Calculated properties

ordered BaSr0.5Ca3.5Zn (I4mm)
functional: PET-OMat-S (machine-learned potential)
shear modulus (Hill average): 9.69 GPa
Young's modulus (Hill average): 24.35 GPa
elastic constant C11: 25.45 GPa
elastic constant C12: 14.50 GPa
elastic constant C13: 11.14 GPa
elastic constant C33: 25.72 GPa

Ag2ZnGeS4 (I-42m)
functional: PET-OMat-S (machine-learned potential)
shear modulus (Hill average): 21.73 GPa
Young's modulus (Hill average): 58.09 GPa
elastic constant C11: 72.25 GPa
elastic constant C12: 48.92 GPa
elastic constant C13: 51.11 GPa
elastic constant C33: 91.02 GPa

Li3TaSe4 (P-43m)
functional: PET-OMat-S (machine-learned potential)
shear modulus (Hill average): 5.20 GPa
Young's modulus (Hill average): 13.16 GPa
elastic constant C11: 24.82 GPa
elastic constant C12: 1.65 GPa
elastic constant C44: 2.83 GPa
Poisson's ratio (Hill average): 0.266

CuSnAsSb (R3m)
functional: SevenNet-l3i5 (machine-learned potential)
shear modulus (Hill average): 12.67 GPa
Young's modulus (Hill average): 35.16 GPa
elastic constant C11: 77.07 GPa
elastic constant C12: 45.25 GPa
elastic constant C13: 36.39 GPa
elastic constant C33: 78.60 GPa

Nb2W (I4/mmm)
functional: PET-OMAD-S (machine-learned potential)
shear modulus (Hill average): 52.14 GPa
Young's modulus (Hill average): 143.0 GPa
elastic constant C11: 272.4 GPa
elastic constant C12: 148.4 GPa
elastic constant C13: 141.0 GPa
elastic constant C33: 263.9 GPa

MgTiRhTl (F-43m)
functional: PET-OMat-S+D3(BJ) (machine-learned potential)
shear modulus (Hill average): 25.45 GPa
Young's modulus (Hill average): 71.58 GPa
elastic constant C11: 136.8 GPa
elastic constant C12: 122.6 GPa
elastic constant C44: 55.45 GPa
Poisson's ratio (Hill average): 0.406

Sr2Pd3 (Immm)
functional: PET-OMat-S (machine-learned potential)
shear modulus (Hill average): 22.93 GPa
Young's modulus (Hill average): 61.04 GPa
Poisson's ratio (Hill average): 0.331
longitudinal speed of sound in a polycrystal: 3.644 km/s
transverse speed of sound in a polycrystal: 1.831 km/s
elastic Debye temperature: 211.9 K

HgAl4As4Se (R3m)
functional: PET-OMAD-S+D3(BJ) (machine-learned potential)
shear modulus (Hill average): 31.19 GPa
Young's modulus (Hill average): 81.34 GPa
elastic constant C11: 115.2 GPa
elastic constant C12: 47.00 GPa
elastic constant C13: 41.11 GPa
elastic constant C33: 133.8 GPa

Cs2N3I (P4/mbm)
functional: GGA-PBEsol
shear modulus (Hill average): 8.35 GPa
Young's modulus (Hill average): 21.10 GPa
elastic constant C11: 26.89 GPa
elastic constant C12: 10.50 GPa
elastic constant C13: 9.01 GPa
elastic constant C33: 23.65 GPa

gold(III) phosphate (I-4)
functional: PET-MAD-S 1.6 (machine-learned potential)
shear modulus (Hill average): 49.01 GPa
Young's modulus (Hill average): 118.5 GPa
elastic constant C11: 246.2 GPa
elastic constant C12: -53.96 GPa
elastic constant C13: 46.17 GPa
elastic constant C33: 73.82 GPa

ordered MgSe0.5Te0.5 (P4/mmm)
functional: PET-MAD-S 1.6 (machine-learned potential)
shear modulus (Hill average): 36.43 GPa
Young's modulus (Hill average): 89.22 GPa
elastic constant C11: 101.8 GPa
elastic constant C12: 29.74 GPa
elastic constant C13: 29.30 GPa
elastic constant C33: 105.3 GPa

LaYAuZn (P4mm)
functional: MACE-MPA-0 (machine-learned potential)
shear modulus (Hill average): 25.02 GPa
Young's modulus (Hill average): 65.75 GPa
elastic constant C11: 82.48 GPa
elastic constant C12: 44.20 GPa
elastic constant C13: 46.08 GPa
elastic constant C33: 93.39 GPa

Ni5Sn (Cmmm)
functional: SevenNet-l3i5 (machine-learned potential)
shear modulus (Hill average): 59.59 GPa
Young's modulus (Hill average): 159.6 GPa
Poisson's ratio (Hill average): 0.339
longitudinal speed of sound in a polycrystal: 5.126 km/s
transverse speed of sound in a polycrystal: 2.528 km/s
elastic Debye temperature: 366.7 K

ScAlRu2 (Fm-3m)
functional: PET-OMAD-S (machine-learned potential)
shear modulus (Hill average): 67.58 GPa
Young's modulus (Hill average): 178.7 GPa
highest zone-centre vibration of the computed cell: 304.4 cm⁻¹
energy of mixing from ScRu and AlRu in the Pm-3m structure: 21.94 meV/atom
Poisson's ratio (Hill average): 0.322
longitudinal speed of sound in a polycrystal: 5.727 km/s

MgVFe4 (F-43m)
functional: PET-OMat-S (machine-learned potential)
shear modulus (Hill average): 80.46 GPa
Young's modulus (Hill average): 188.2 GPa
elastic constant C11: 183.0 GPa
elastic constant C12: 51.04 GPa
elastic constant C44: 91.87 GPa
Poisson's ratio (Hill average): 0.170

ordered Cd0.875Zn0.125Se (P3m1)
functional: Stillinger-Weber (force field)
shear modulus (Hill average): 30.63 GPa
Young's modulus (Hill average): 77.54 GPa
elastic constant C11: 101.0 GPa
elastic constant C12: 36.22 GPa
elastic constant C13: 30.83 GPa
elastic constant C33: 98.81 GPa

RbCa2Cl5 (Immm)
functional: PET-MAD-S 1.6+D3(BJ) (machine-learned potential)
shear modulus (Hill average): 15.41 GPa
Young's modulus (Hill average): 39.50 GPa
Poisson's ratio (Hill average): 0.282
longitudinal speed of sound in a polycrystal: 4.351 km/s
transverse speed of sound in a polycrystal: 2.399 km/s
elastic Debye temperature: 266.7 K

Ta2V3Fe (R-3m)
functional: PET-OMat-S (machine-learned potential)
shear modulus (Hill average): 82.84 GPa
Young's modulus (Hill average): 218.8 GPa
elastic constant C11: 303.9 GPa
elastic constant C12: 141.3 GPa
elastic constant C13: 156.0 GPa
elastic constant C33: 316.1 GPa

Ba2SrS3 (Immm)
functional: MACE-MPA-0 (machine-learned potential)
shear modulus (Hill average): 27.19 GPa
Young's modulus (Hill average): 67.62 GPa
Poisson's ratio (Hill average): 0.243
longitudinal speed of sound in a polycrystal: 4.489 km/s
transverse speed of sound in a polycrystal: 2.615 km/s
elastic Debye temperature: 272.3 K

TiIrRhSn (I-4m2)
functional: GGA-PBEsol
shear modulus (Hill average): 89.07 GPa
Young's modulus (Hill average): 235.8 GPa
elastic constant C11: 299.3 GPa
elastic constant C12: 188.6 GPa
elastic constant C13: 168.8 GPa
elastic constant C33: 358.3 GPa

YCuNiGe2 (I-4m2)
functional: PET-OMat-S (machine-learned potential)
shear modulus (Hill average): 49.73 GPa
Young's modulus (Hill average): 129.6 GPa
elastic constant C11: 168.7 GPa
elastic constant C12: 63.01 GPa
elastic constant C13: 90.04 GPa
elastic constant C33: 166.7 GPa

Cd2Si2PSbAs2 (C2)
functional: MACE-MPA-0 (machine-learned potential)
shear modulus (Hill average): 22.39 GPa
Young's modulus (Hill average): 59.67 GPa
highest zone-centre vibration of the computed cell: 402.9 cm⁻¹
energy of mixing from Cd2Si2PAs3 and Cd2Si2PSb3 in the C2 structure: 4.387 meV/atom
Poisson's ratio (Hill average): 0.332
longitudinal speed of sound in a polycrystal: 4.315 km/s

LuIrF6 (R-3)
functional: GGA-PBEsol
shear modulus (Hill average): 16.73 GPa
Young's modulus (Hill average): 32.37 GPa
elastic constant C11: 29.96 GPa
elastic constant C12: -14.53 GPa
elastic constant C13: 11.09 GPa

HfPbO4 (Pmmm)
functional: r2SCAN meta-GGA
shear modulus (Hill average): 80.36 GPa
Young's modulus (Hill average): 211.0 GPa
Poisson's ratio (Hill average): 0.313
longitudinal speed of sound in a polycrystal: 5.599 km/s
transverse speed of sound in a polycrystal: 2.922 km/s

CuInGa4S8 (P-42m)
functional: PET-OMAD-S (machine-learned potential)
shear modulus (Hill average): 24.40 GPa
Young's modulus (Hill average): 62.27 GPa
elastic constant C11: 67.57 GPa
elastic constant C12: 48.95 GPa
elastic constant C13: 30.76 GPa
elastic constant C33: 64.66 GPa

ordered Mg0.75Hg0.25O (P3m1)
functional: SevenNet-l3i5+D3(BJ) (machine-learned potential)
shear modulus (Hill average): 30.44 GPa
Young's modulus (Hill average): 83.27 GPa
elastic constant C11: 149.9 GPa
elastic constant C12: 86.63 GPa
elastic constant C13: 70.53 GPa
elastic constant C33: 190.2 GPa

HfTaAl (Ima2)
functional: MACE-MPA-0 (machine-learned potential)
remark: doubtful: it relaxed to a cell whose proportions differ from the given one's by over 8%
shear modulus (Hill average): 47.69 GPa
Young's modulus (Hill average): 129.0 GPa
Poisson's ratio (Hill average): 0.352
longitudinal speed of sound in a polycrystal: 4.282 km/s
transverse speed of sound in a polycrystal: 2.046 km/s
elastic Debye temperature: 257.8 K

HgSnSe2 (P4/mmm)
functional: SevenNet-l3i5 (machine-learned potential)
shear modulus (Hill average): 20.75 GPa
Young's modulus (Hill average): 54.70 GPa
elastic constant C11: 76.52 GPa
elastic constant C12: 45.36 GPa
elastic constant C13: 28.66 GPa
elastic constant C33: 92.12 GPa

SrIn2P2 (R-3m)
functional: PET-OMat-S (machine-learned potential)
shear modulus (Hill average): 27.83 GPa
Young's modulus (Hill average): 70.43 GPa
elastic constant C11: 97.39 GPa
elastic constant C12: 21.56 GPa
elastic constant C13: 29.79 GPa
elastic constant C33: 93.03 GPa

Fe2Se3 (R-3c)
functional: PET-OMat-S (machine-learned potential)
shear modulus (Hill average): 66.18 GPa
Young's modulus (Hill average): 162.1 GPa
elastic constant C11: 199.3 GPa
elastic constant C12: 71.94 GPa
elastic constant C13: 62.79 GPa
elastic constant C33: 120.3 GPa

rock-salt ScP (Fm-3m)
functional: DFT-LDA
shear modulus (Hill average): 69.13 GPa
Young's modulus (Hill average): 171.5 GPa
elastic constant C11: 255.4 GPa
elastic constant C12: 37.18 GPa
elastic constant C44: 50.50 GPa
highest zone-centre vibration of the computed cell: 341.0 cm⁻¹

PtAl4Ge (P4/mmm)
functional: PET-OMat-S (machine-learned potential)
shear modulus (Hill average): 26.65 GPa
Young's modulus (Hill average): 72.48 GPa
elastic constant C11: 134.3 GPa
elastic constant C12: 73.78 GPa
elastic constant C13: 74.93 GPa
elastic constant C33: 86.54 GPa